Simulation summary

Measurements on BiMnO3 (perovskite) find a density of 8.43 g/cm³ (from unit-cell volume). At the r²SCAN+U level, BiMnO3 in P21/c shows a density of 8.51 g/cm³ and a signed distance to the hull of all other phases (positive above) of 34 meV atom⁻¹.